Computed values

Task: estimate the scalar-relativistic ωB97M-V result for a single gas-phase pair of neutral Mn and Ge atoms (pair energy minus the sum of the isolated-atom energies, lowest state found) (remark: not checked against measurements).
Answer: energy relative to the separated atoms at R = 0.25 Å 8479.5 eV, energy relative to the separated atoms at R = 0.3 Å 5510.3 eV, energy relative to the separated atoms at R = 0.35 Å 3793.5 eV, energy relative to the separated atoms at R = 0.4 Å 2601.3 eV, energy relative to the separated atoms at R = 0.45 Å 1794.0 eV and energy relative to the separated atoms at R = 0.5 Å 1272.1 eV

Task: estimate the scalar-relativistic ωB97M-V result for a single gas-phase pair of neutral Na and Tc atoms (pair energy minus the sum of the isolated-atom energies, lowest state found) (remark: not checked against measurements).
Answer: energy relative to the separated atoms at R = 1.8 Å 3.368 eV, energy relative to the separated atoms at R = 2 Å 1.255 eV, energy relative to the separated atoms at R = 2.2 Å 0.136 eV and energy relative to the separated atoms at R = 2.4 Å -0.453 eV

Q: What does scalar-relativistic LDA give for a single gas-phase pair of neutral Mg and Ar atoms (pair energy minus the sum of the isolated-atom energies, lowest state found) (remark: not checked against measurements)?
A: The energy relative to the separated atoms at R = 1.5 Å is 10.37 eV, the energy relative to the separated atoms at R = 1.6 Å is 7.125 eV, the energy relative to the separated atoms at R = 1.8 Å is 3.494 eV, the energy relative to the separated atoms at R = 2 Å is 1.826 eV, the energy relative to the separated atoms at R = 2.2 Å is 1.005 eV and the energy relative to the separated atoms at R = 2.4 Å is 0.562 eV.

Q: What does scalar-relativistic LDA give for a single gas-phase pair of neutral Sc and Zr atoms (pair energy minus the sum of the isolated-atom energies, lowest state found) (remark: not checked against measurements)?
A: The energy relative to the separated atoms at R = 0.6 Å is 840.8 eV, the energy relative to the separated atoms at R = 0.7 Å is 508.3 eV, the energy relative to the separated atoms at R = 0.8 Å is 309.8 eV, the energy relative to the separated atoms at R = 0.9 Å is 188.8 eV, the energy relative to the separated atoms at R = 1 Å is 119.0 eV and the energy relative to the separated atoms at R = 1.1 Å is 75.13 eV.

Task: estimate the scalar-relativistic ωB97M-V result for a single gas-phase pair of neutral Na and Mo atoms (pair energy minus the sum of the isolated-atom energies, lowest state found) (remark: not checked against measurements).
Answer: energy relative to the separated atoms at R = 0.2 Å 8702.9 eV, energy relative to the separated atoms at R = 0.25 Å 5387.3 eV, energy relative to the separated atoms at R = 0.3 Å 3507.6 eV, energy relative to the separated atoms at R = 0.35 Å 2400.3 eV, energy relative to the separated atoms at R = 0.4 Å 1715.7 eV and energy relative to the separated atoms at R = 0.45 Å 1262.9 eV

Task: estimate the scalar-relativistic CCSD(T) result for a single gas-phase pair of neutral Ar and Pd atoms (pair energy minus the sum of the isolated-atom energies, lowest state found) (remark: not checked against measurements).
Answer: energy relative to the separated atoms at R = 0.7 Å 519.7 eV, energy relative to the separated atoms at R = 0.8 Å 306.4 eV, energy relative to the separated atoms at R = 0.9 Å 184.0 eV, energy relative to the separated atoms at R = 1 Å 114.2 eV, energy relative to the separated atoms at R = 1.1 Å 72.92 eV and energy relative to the separated atoms at R = 1.2 Å 47.42 eV

Q: What does scalar-relativistic r²SCAN give for an isolated pair of neutral Ru and Pb atoms (lowest electronic state found, relative to the separate atoms) (remark: not checked against measurements)?
A: The energy relative to the separated atoms at R = 0.4 Å is 8108.7 eV, the energy relative to the separated atoms at R = 0.45 Å is 5662.0 eV, the energy relative to the separated atoms at R = 0.5 Å is 4071.8 eV, the energy relative to the separated atoms at R = 0.6 Å is 2261.0 eV, the energy relative to the separated atoms at R = 0.7 Å is 1309.6 eV and the energy relative to the separated atoms at R = 0.8 Å is 773.7 eV.

Q: What does scalar-relativistic PBE0 give for a single gas-phase pair of neutral Al and Re atoms (pair energy minus the sum of the isolated-atom energies, lowest state found) (remark: not checked against measurements)?
A: The energy relative to the separated atoms at R = 0.6 Å is 767.5 eV, the energy relative to the separated atoms at R = 0.7 Å is 451.8 eV and the energy relative to the separated atoms at R = 0.8 Å is 280.9 eV.

Q: What does scalar-relativistic MP2 give for a single gas-phase pair of neutral He and Rh atoms (pair energy minus the sum of the isolated-atom energies, lowest state found) (remark: not checked against measurements)?
A: The energy relative to the separated atoms at R = 1.4 Å is 1.251 eV, the energy relative to the separated atoms at R = 1.5 Å is 0.525 eV, the energy relative to the separated atoms at R = 1.6 Å is 0.173 eV, the energy relative to the separated atoms at R = 1.8 Å is 0.136 eV, the energy relative to the separated atoms at R = 2 Å is 0.101 eV and the energy relative to the separated atoms at R = 2.2 Å is 0.253 eV.

Q: What does scalar-relativistic LDA give for a single gas-phase pair of neutral Ar and Zn atoms (pair energy minus the sum of the isolated-atom energies, lowest state found) (remark: not checked against measurements)?
A: The energy relative to the separated atoms at R = 0.5 Å is 1039.7 eV, the energy relative to the separated atoms at R = 0.6 Å is 561.6 eV, the energy relative to the separated atoms at R = 0.7 Å is 314.5 eV, the energy relative to the separated atoms at R = 0.8 Å is 188.7 eV, the energy relative to the separated atoms at R = 0.9 Å is 119.9 eV and the energy relative to the separated atoms at R = 1 Å is 78.84 eV.

Q: What does scalar-relativistic MP2 give for a single gas-phase pair of neutral Nb and I atoms (pair energy minus the sum of the isolated-atom energies, lowest state found) (remark: not checked against measurements)?
A: The energy relative to the separated atoms at R = 2.4 Å is -3.208 eV.

Task: estimate the scalar-relativistic CCSD(T) result for a single gas-phase pair of neutral F and Au atoms (pair energy minus the sum of the isolated-atom energies, lowest state found) (remark: not checked against measurements).
Answer: energy relative to the separated atoms at R = 0.25 Å 6850.2 eV, energy relative to the separated atoms at R = 0.3 Å 4399.8 eV, energy relative to the separated atoms at R = 0.35 Å 2945.5 eV, energy relative to the separated atoms at R = 0.4 Å 2053.1 eV, energy relative to the separated atoms at R = 0.45 Å 1472.9 eV and energy relative to the separated atoms at R = 0.5 Å 1073.3 eV

Task: estimate the scalar-relativistic LDA result for a single gas-phase pair of neutral O and Sn atoms (pair energy minus the sum of the isolated-atom energies, lowest state found) (remark: not checked against measurements).
Answer: energy relative to the separated atoms at R = 1.1 Å 35.08 eV, energy relative to the separated atoms at R = 1.2 Å 17.79 eV, energy relative to the separated atoms at R = 1.3 Å 6.846 eV, energy relative to the separated atoms at R = 1.4 Å 0.150 eV, energy relative to the separated atoms at R = 1.5 Å -3.775 eV and energy relative to the separated atoms at R = 1.6 Å -5.926 eV

Q: What does scalar-relativistic MP2 give for a single gas-phase pair of neutral Mo and Pt atoms (pair energy minus the sum of the isolated-atom energies, lowest state found) (remark: not checked against measurements; lacks spin-orbit coupling, which matters here)?
A: The energy relative to the separated atoms at R = 2.2 Å is -2.890 eV.

Task: estimate the scalar-relativistic MP2 result for a single gas-phase pair of neutral N and P atoms (pair energy minus the sum of the isolated-atom energies, lowest state found) (remark: not checked against measurements).
Answer: energy relative to the separated atoms at R = 0.8 Å 67.53 eV, energy relative to the separated atoms at R = 0.9 Å 35.99 eV, energy relative to the separated atoms at R = 1 Å 16.47 eV, energy relative to the separated atoms at R = 1.1 Å 5.027 eV, energy relative to the separated atoms at R = 1.2 Å -1.362 eV and energy relative to the separated atoms at R = 1.3 Å -4.671 eV

Q: What does scalar-relativistic r²SCAN give for a single gas-phase pair of neutral Co and Os atoms (pair energy minus the sum of the isolated-atom energies, lowest state found) (remark: not checked against measurements; r2SCAN's free Co atom has a configuration that isn't the lowest in CCSD(T); lacks spin-orbit coupling, which matters here)?
A: The energy relative to the separated atoms at R = 1 Å is 135.0 eV, the energy relative to the separated atoms at R = 1.1 Å is 79.19 eV, the energy relative to the separated atoms at R = 1.2 Å is 45.71 eV, the energy relative to the separated atoms at R = 1.3 Å is 25.88 eV, the energy relative to the separated atoms at R = 1.4 Å is 14.27 eV and the energy relative to the separated atoms at R = 1.5 Å is 7.371 eV.

Task: estimate the scalar-relativistic LDA result for a single gas-phase pair of neutral Nb and Au atoms (pair energy minus the sum of the isolated-atom energies, lowest state found) (remark: not checked against measurements).
Answer: energy relative to the separated atoms at R = 0.35 Å 10817.3 eV, energy relative to the separated atoms at R = 0.4 Å 7434.8 eV, energy relative to the separated atoms at R = 0.45 Å 5188.6 eV, energy relative to the separated atoms at R = 0.5 Å 3683.4 eV, energy relative to the separated atoms at R = 0.6 Å 2000.0 eV and energy relative to the separated atoms at R = 0.7 Å 1160.8 eV

Task: estimate the scalar-relativistic LDA result for a single gas-phase pair of neutral Hf and Os atoms (pair energy minus the sum of the isolated-atom energies, lowest state found) (remark: not checked against measurements).
Answer: energy relative to the separated atoms at R = 0.45 Å 7224.9 eV, energy relative to the separated atoms at R = 0.5 Å 5074.5 eV, energy relative to the separated atoms at R = 0.6 Å 2563.5 eV, energy relative to the separated atoms at R = 0.7 Å 1376.6 eV, energy relative to the separated atoms at R = 0.8 Å 772.9 eV and energy relative to the separated atoms at R = 0.9 Å 443.8 eV

Q: What does scalar-relativistic ωB97M-V give for a single gas-phase pair of neutral Ar and Re atoms (pair energy minus the sum of the isolated-atom energies, lowest state found) (remark: not checked against measurements; lacks spin-orbit coupling, which matters here)?
A: The energy relative to the separated atoms at R = 1 Å is 143.1 eV, the energy relative to the separated atoms at R = 1.1 Å is 92.99 eV, the energy relative to the separated atoms at R = 1.2 Å is 61.67 eV, the energy relative to the separated atoms at R = 1.3 Å is 41.51 eV, the energy relative to the separated atoms at R = 1.4 Å is 28.11 eV and the energy relative to the separated atoms at R = 1.5 Å is 19.23 eV.

Q: What does scalar-relativistic LDA give for an isolated pair of neutral Ar and Lu atoms (lowest electronic state found, relative to the separate atoms) (remark: not checked against measurements)?
A: The energy relative to the separated atoms at R = 3.5 Å is -0.066 eV.

Q: What does scalar-relativistic LDA give for a single gas-phase pair of neutral K and Ir atoms (pair energy minus the sum of the isolated-atom energies, lowest state found) (remark: not checked against measurements; lacks spin-orbit coupling, which matters here)?
A: The energy relative to the separated atoms at R = 1 Å is 135.5 eV, the energy relative to the separated atoms at R = 1.1 Å is 83.59 eV, the energy relative to the separated atoms at R = 1.2 Å is 51.52 eV, the energy relative to the separated atoms at R = 1.3 Å is 31.16 eV, the energy relative to the separated atoms at R = 1.4 Å is 18.14 eV and the energy relative to the separated atoms at R = 1.5 Å is 9.894 eV.

Q: What does scalar-relativistic PBE0 give for an isolated pair of neutral H and Ir atoms (lowest electronic state found, relative to the separate atoms) (remark: not checked against measurements; lacks spin-orbit coupling, which matters here)?
A: The energy relative to the separated atoms at R = 0.45 Å is 180.0 eV, the energy relative to the separated atoms at R = 0.5 Å is 131.2 eV, the energy relative to the separated atoms at R = 0.6 Å is 71.38 eV, the energy relative to the separated atoms at R = 0.7 Å is 39.49 eV, the energy relative to the separated atoms at R = 0.8 Å is 21.61 eV and the energy relative to the separated atoms at R = 0.9 Å is 11.18 eV.

Q: What does scalar-relativistic LDA give for an isolated pair of neutral Kr and Ba atoms (lowest electronic state found, relative to the separate atoms) (remark: not checked against measurements)?
A: The energy relative to the separated atoms at R = 3.75 Å is -0.027 eV and the energy relative to the separated atoms at R = 4 Å is -0.042 eV.

Task: estimate the scalar-relativistic CCSD(T) result for a single gas-phase pair of neutral Cr and Zr atoms (pair energy minus the sum of the isolated-atom energies, lowest state found) (remark: not checked against measurements).
Answer: energy relative to the separated atoms at R = 1.4 Å 10.31 eV, energy relative to the separated atoms at R = 1.5 Å 4.921 eV, energy relative to the separated atoms at R = 1.8 Å -0.520 eV and energy relative to the separated atoms at R = 2 Å -1.103 eV

Task: estimate the scalar-relativistic MP2 result for a single gas-phase pair of neutral F and Sr atoms (pair energy minus the sum of the isolated-atom energies, lowest state found) (remark: not checked against measurements).
Answer: energy relative to the separated atoms at R = 0.15 Å 11266.4 eV, energy relative to the separated atoms at R = 0.2 Å 6608.9 eV, energy relative to the separated atoms at R = 0.25 Å 4195.2 eV, energy relative to the separated atoms at R = 0.3 Å 2757.3 eV, energy relative to the separated atoms at R = 0.35 Å 1877.3 eV and energy relative to the separated atoms at R = 0.4 Å 1322.9 eV

Q: What does scalar-relativistic MP2 give for an isolated pair of neutral Cd and Sn atoms (lowest electronic state found, relative to the separate atoms) (remark: not checked against measurements)?
A: The energy relative to the separated atoms at R = 1.5 Å is 31.28 eV, the energy relative to the separated atoms at R = 1.6 Å is 20.26 eV, the energy relative to the separated atoms at R = 1.8 Å is 8.424 eV, the energy relative to the separated atoms at R = 2 Å is 3.309 eV, the energy relative to the separated atoms at R = 2.2 Å is 1.059 eV and the energy relative to the separated atoms at R = 2.4 Å is 0.100 eV.

Task: estimate the scalar-relativistic ωB97M-V result for a single gas-phase pair of neutral C and Ge atoms (pair energy minus the sum of the isolated-atom energies, lowest state found) (remark: not checked against measurements).
Answer: energy relative to the separated atoms at R = 0.4 Å 786.8 eV, energy relative to the separated atoms at R = 0.45 Å 556.2 eV, energy relative to the separated atoms at R = 0.5 Å 399.5 eV, energy relative to the separated atoms at R = 0.6 Å 217.8 eV, energy relative to the separated atoms at R = 0.7 Å 126.7 eV and energy relative to the separated atoms at R = 0.8 Å 76.85 eV

Task: estimate the scalar-relativistic LDA result for an isolated pair of neutral Na and As atoms (lowest electronic state found, relative to the separate atoms) (remark: not checked against measurements).
Answer: energy relative to the separated atoms at R = 1.8 Å 2.321 eV, energy relative to the separated atoms at R = 2 Å 0.318 eV, energy relative to the separated atoms at R = 2.2 Å -0.898 eV and energy relative to the separated atoms at R = 2.4 Å -1.464 eV

Q: What does scalar-relativistic LDA give for a single gas-phase pair of neutral F and Cd atoms (pair energy minus the sum of the isolated-atom energies, lowest state found) (remark: not checked against measurements)?
A: The energy relative to the separated atoms at R = 1.1 Å is 38.93 eV, the energy relative to the separated atoms at R = 1.2 Å is 22.38 eV, the energy relative to the separated atoms at R = 1.3 Å is 11.85 eV, the energy relative to the separated atoms at R = 1.4 Å is 5.286 eV, the energy relative to the separated atoms at R = 1.5 Å is 1.292 eV and the energy relative to the separated atoms at R = 1.6 Å is -1.064 eV.

Q: What does scalar-relativistic MP2 give for a single gas-phase pair of neutral Ne and Sc atoms (pair energy minus the sum of the isolated-atom energies, lowest state found) (remark: not checked against measurements)?
A: The energy relative to the separated atoms at R = 1.5 Å is 5.967 eV, the energy relative to the separated atoms at R = 1.6 Å is 3.907 eV, the energy relative to the separated atoms at R = 1.8 Å is 1.800 eV, the energy relative to the separated atoms at R = 2 Å is 0.964 eV, the energy relative to the separated atoms at R = 2.2 Å is 0.568 eV and the energy relative to the separated atoms at R = 2.4 Å is 0.374 eV.

Q: What does scalar-relativistic ωB97M-V give for a single gas-phase pair of neutral F and Rb atoms (pair energy minus the sum of the isolated-atom energies, lowest state found) (remark: not checked against measurements)?
A: The energy relative to the separated atoms at R = 0.45 Å is 939.0 eV, the energy relative to the separated atoms at R = 0.5 Å is 700.5 eV, the energy relative to the separated atoms at R = 0.6 Å is 409.5 eV, the energy relative to the separated atoms at R = 0.7 Å is 240.6 eV, the energy relative to the separated atoms at R = 0.8 Å is 140.5 eV and the energy relative to the separated atoms at R = 0.9 Å is 82.94 eV.

Q: What does scalar-relativistic MP2 give for a single gas-phase pair of neutral N and Sr atoms (pair energy minus the sum of the isolated-atom energies, lowest state found) (remark: not checked against measurements)?
A: The energy relative to the separated atoms at R = 0.15 Å is 8887.8 eV, the energy relative to the separated atoms at R = 0.2 Å is 5170.7 eV, the energy relative to the separated atoms at R = 0.25 Å is 3352.4 eV, the energy relative to the separated atoms at R = 0.3 Å is 2234.8 eV, the energy relative to the separated atoms at R = 0.35 Å is 1528.8 eV and the energy relative to the separated atoms at R = 0.4 Å is 1077.2 eV.